vdW-DF-C09 run on Al₆N₃P₂As (space group Pmm2) finished: computed bandgap = 0.00 eV